formula; symmetry; theory; colour parameter L*; colour parameter a*; b* (CIELAB color); CIELAB chroma
Pd5Cu2Au; Immm; r²SCAN; 84; -1; 4; 4